We ran r²SCAN+rVV10 on a free-standing α-PbO$_{2}$-type (Pbcn) TiO$_{2}$(001) slab with 7 cation layers (indexed on a 4.5 × 5.5 × 4.9 Å cell, bare) (remark: not checked against measurements) and found that its surface stress along the cell's 4.54 Å edge (positive if tensile) is 0.42 N/m, its surface stress perpendicular to the cell's 4.54 Å edge (positive if tensile) is 0.44 N/m and its magnitude of the shear surface stress along the cell's 4.54 Å edge is 0.00 N/m.